Simulation summary

According to r2SCAN, an extra Mo atom in phosphosilicate glass with one P to eight Si (charge 0, mean over cells) (remark: the glass is a bond-switching model; a saddle is unconfirmed) has a Bader charge on the molybdenum (Mo) atom at the migration transition state of 1.41 e, a total spin moment at the transition state (TS) of the hop of 0 μB, a distance from Mo to its nearest atom at the transition state of migration of 1.67 angstrom and an E_strain(TS) of the amorphous host, migration of 11.79 eV.

At the DD-PBE0 level, F on O's site in amorphous In-Ga-Zn oxide (In:Ga:Zn = 4:2:3) (at an O site originally bonded to In at 2.09 Å, In at 2.19 Å, In at 2.24 Å, In at 2.28 Å, Fermi level at the conduction band minimum, against ½F2 and ½O2) (remark: a learned potential made the glass; not checked against measurements; one site in one model) shows an energy required to form the defect in charge state +1 of -1.17 eV and an energy required to form the defect in charge state -1 of -0.45 eV.

According to LC-ωPBE-D3(BJ)/SMD//B3LYP-D4 with no outer waters and a literature proton hydration energy, the aqueous equilibrium [Hf(HPO4)(OH)2(H2O)3] ⇌ [Hf(HPO4)(OH)3(H2O)2]⁻ + H⁺ (ligand, in any protonation state: phosphate) (remark: the same calculation in ωB97M-V/SMD missed its lab check; the method's mean absolute error on like measurements is 4.1 log units) has a pKa (25 °C) of 3.8.

According to B2GP-PLYP-D3(BJ)//ωB97X-D3(BJ), the gas-phase dissociative electron attachment e⁻ + Se(iPr)Cl → SeCl⁻ + iPr (remark: not checked against measurements) has a thermodynamic threshold energy at 0 K of 0.15 eV.

According to HSE06, a Sn_C center in 3C-SiC has a r_min(Sn–Si), charge state q = +3 of 2.38 angstrom, an off-center displacement of Sn (charge state +3) of 0.01 angstrom, a r_min(Sn–Si), charge state q = +2 of 2.32 angstrom, an off-center displacement of Sn (charge state +2) of 0.04 angstrom, a r_min(Sn–Si), charge state q = +1 of 2.30 angstrom and an off-center displacement of Sn (charge state +1) of 0.05 angstrom.

At the rev-vdW-DF2 on r2SCAN+rVV10 geometries level, one Cl2 molecule in Si4O5N2 glass (at one cell's bottleneck, in a ring of 8 Si, 4 N and 4 O atoms, centred 1.91 Å from the nearest atom of the undisturbed glass, closest contact Cl to O 2.50 Å) (remark: not checked against measurements; a learned potential made the glass; for the intact gas, which may also react with the glass) shows an energy barrier for permeation from the gas phase to the highest saddle point on the most favourable path through the glass of 4.44 eV and a migration energy E_m (deepest site to the peak of the lowest-barrier path across the glass) of 4.45 eV.

At the r2SCAN+rVV10//rev-vdW-DF2 level, CH2C(CH2)N* decomposition to CH2CN* + CH2* on an Ni-terminated δ-Ni2Si(100) slab with axes labelled so that b < a < c (remark: not checked against measurements) shows a ΔE_rxn (species adsorbed separately) of 0.46 eV.

At the scalar-relativistic MP2 level, the Al–Hf pair (neutral atoms, isolated) (lowest electronic state found, head-on collision, by centre-of-mass energy) (remark: not checked against measurements; lacks spin-orbit coupling, which matters here; less sure, as one determinant describes the pair poorly) shows a distance of closest approach r_0 at E = 1 eV of 2.018 angstrom and a distance of closest approach r_0 at E = 3 eV of 1.854 angstrom.

According to LAK ΔSCF on r2SCAN geometries, an O atom (neighbours Ga at 1.79 Å (which has 4 O), Ga at 1.79 Å (4 O); 2.96 Å from the defect) at an O vacancy holding one H (charge +1; as H on metal; the missing O was bonded to 1 Ga and 2 Zn; nearest metals Zn at 1.9 Å, Zn at 2.1 Å, Ga at 2.1 Å, Zn at 2.8 Å and In at 3.3 Å) in amorphous InGaZnO4 (remark: not checked against measurements; a learned potential made the glass; includes a lasting rearrangement of the glass; without the cell's charged background, about 0.2 eV higher per unit of positive charge) has an oxygen 1s core-level binding energy minus its mean value in the film without defects of -0.29 eV.

At the DD-RSH-CAM level, As on N's site in YAl3N4 (Cm) (an ordered alloy, on the 2a site with 4 Al neighbours at a mean 2.02 Å) (remark: a lower state may be missing; a further charge may be stable) shows a minimum stable charge q_min of 0.00 e.

At the r2SCAN+rVV10 level, one HCl molecule in a-SiC:H with 42 at.% H (modeled as Si40C44H60) (at one cell's bottleneck, centred 1.82 Å from the nearest atom of the undisturbed glass, closest contact H to H 1.23 Å) (remark: the glass is a bond-switching model; for the intact gas, which may also react with the glass; a lower path may be missing) shows a site-to-site jump distance across the barrier of 3.7 angstrom, a maximum displacement of any glass atom between the initial and final states of the hop of 2.1 angstrom, a hopping barrier for that one jump from its shallower minimum, using coarser settings of 0.33 eV and a barrier height of that single hop above the lower of its two minima, at coarser numerical settings of 1.44 eV.

According to rev-vdW-DF2, the reaction CH3CH2CHC* → CH3CHCHC* + H* on Si-terminated ZrSi2(021) (axes c < a < b) (remark: this method missed its lab check) has an energy barrier for the surface reaction from the adsorbed initial state of 0.89 eV.